Simulation summary

When amorphous (In₂O₃)₀.₅₉(Ga₂O₃)₀.₂₄(Al₂O₃)₀.₁₇ is calculated with r2SCAN meta-GGA (remark: a learned potential made the glass), the static relative permittivity is 13.826. When amorphous In58Ga26Zn11Zr5 oxide is calculated with r2SCAN meta-GGA (remark: a learned potential made the glass), the static relative permittivity is 15.049. We ran r2SCAN meta-GGA on amorphous Hf58Si42 oxynitride with 6% N (remark: a learned potential made the glass) and found that its static relative permittivity is 11.440. We ran r2SCAN meta-GGA on amorphous Ge₄₃Te₂₁Se₃₆ (remark: a learned potential made the glass) and found that its static relative permittivity is 19.720. We ran r2SCAN meta-GGA on amorphous (HfO₂)₀.₇₄₂(Ta₂O₅)₀.₂₅₈ (remark: a learned potential made the glass) and found that its static relative permittivity is 19.015. When amorphous Al₀.₈₉Si₀.₁₁O₀.₆₉₈N₀.₅₇₁ is calculated with r2SCAN meta-GGA (remark: a learned potential made the glass), the static relative permittivity is 9.471. We ran r2SCAN meta-GGA on amorphous Ge₇Sb₃₅Se₅₈ (remark: a learned potential made the glass) and found that its static relative permittivity is 23.881. When amorphous Al₀.₅₄Lu₀.₄₆O₁.₁₁N₀.₂₆ is calculated with r2SCAN meta-GGA (remark: a learned potential made the glass), the static relative permittivity is 11.709. We ran r2SCAN meta-GGA on amorphous (Al₂O₃)₀.₄₂₉(SiO₂)₀.₃₇₁(HfO₂)₀.₂ (remark: a learned potential made the glass) and found that its static relative permittivity is 9.072. When amorphous Si80Ba20 oxide is calculated with r2SCAN meta-GGA (remark: a learned potential made the glass), the static relative permittivity is 6.143. When amorphous (ZnO)₀.₇₁(SnO₂)₀.₂₉ is calculated with r2SCAN meta-GGA (remark: a learned potential made the glass), the static relative permittivity is 14.378. We ran r2SCAN meta-GGA on amorphous (HfO₂)₀.₆₉₁(SiO₂)₀.₂₇₈(Al₂O₃)₀.₀₃₁ (remark: a learned potential made the glass) and found that its static relative permittivity is 14.215. We ran r2SCAN meta-GGA on amorphous Ge₁₃As₃₈Se₄₉ (remark: a learned potential made the glass) and found that its static relative permittivity is 11.152. When amorphous (SnO₂)₀.₅₁₉(Ga₂O₃)₀.₂₃₅(ZnO)₀.₂₄₇ is calculated with r2SCAN meta-GGA (remark: a learned potential made the glass), the static relative permittivity is 13.576. When amorphous Si₄₂C₅₈ (at.%, 2.315 g/cc) is calculated with r2SCAN meta-GGA (remark: a learned potential made the glass), the static relative permittivity is 11.628. We ran r2SCAN meta-GGA on amorphous Si65Ge15B11La9 oxide (remark: a learned potential made the glass) and found that its static relative permittivity is 5.462. When amorphous Hf74Al26 oxide is calculated with r2SCAN meta-GGA (remark: a learned potential made the glass), the static relative permittivity is 16.260. We ran r2SCAN meta-GGA on amorphous (HfO₂)₀.₄₀₄(TiO₂)₀.₃₁₇(SiO₂)₀.₁₈₆(Y₂O₃)₀.₀₉₃ (remark: a learned potential made the glass) and found that its static relative permittivity is 17.315. When amorphous (ZrO₂)₀.₇₀₁(La₂O₃)₀.₂₉₉ is calculated with r2SCAN meta-GGA (remark: a learned potential made the glass), the static relative permittivity is 24.792. When amorphous (SiO₂)₀.₇₀₁(B₂O₃)₀.₁₄₉(BaO)₀.₀₈(TiO₂)₀.₀₆₉ is calculated with r2SCAN meta-GGA (remark: a learned potential made the glass), the static relative permittivity is 4.883. When amorphous B₀.₃₅Si₀.₃₃Al₀.₃₂O₀.₈₆₇N₀.₅₃₂ is calculated with r2SCAN meta-GGA (remark: a learned potential made the glass), the static relative permittivity is 6.126. We ran r2SCAN meta-GGA on amorphous Si₀.₇₃Ba₀.₂₇O₁.₄₅₉N₀.₁₈ (remark: a learned potential made the glass) and found that its static relative permittivity is 8.530. We ran r2SCAN meta-GGA on amorphous (HfO₂)₀.₉₇₄(Y₂O₃)₀.₀₂₆ (remark: a learned potential made the glass) and found that its static relative permittivity is 18.192. When amorphous (TiO₂)₀.₆₄₉(Al₂O₃)₀.₁₉₆(Nb₂O₅)₀.₁₅₅ is calculated with r2SCAN meta-GGA (remark: a learned potential made the glass), the static relative permittivity is 20.113. When Si-Zr-Ca-O-N glass (cation ratio Si:Zr:Ca = 73:20:7, N/(N+O) = 0.42) is calculated with r2SCAN meta-GGA (remark: a learned potential made the glass), the static relative permittivity is 9.727. We ran r2SCAN meta-GGA on amorphous (Al₂O₃)₀.₅₂₇(HfO₂)₀.₄₇₃ (remark: a learned potential made the glass) and found that its static relative permittivity is 12.567. We ran r2SCAN meta-GGA on amorphous Ge₃₁Si₃₅Se₃₄ (remark: a learned potential made the glass) and found that its static relative permittivity is 13.030. When amorphous Ge14Se86 is calculated with r2SCAN meta-GGA (remark: a learned potential made the glass), the static relative permittivity is 7.892. When amorphous Ta56Si34Hf10 oxide is calculated with r2SCAN meta-GGA (remark: a learned potential made the glass), the static relative permittivity is 11.619. We ran r2SCAN meta-GGA on amorphous In37Sn36Zn27 oxide (remark: a learned potential made the glass) and found that its static relative permittivity is 14.745. We ran r2SCAN meta-GGA on amorphous (In₂O₃)₀.₄₈₇(Ga₂O₃)₀.₂₅₂(HfO₂)₀.₂₆₁ (remark: a learned potential made the glass) and found that its static relative permittivity is 16.782. We ran r2SCAN meta-GGA on amorphous (TiO₂)₀.₉₂₅(Nb₂O₅)₀.₀₇₅ (remark: a learned potential made the glass) and found that its static relative permittivity is 31.242.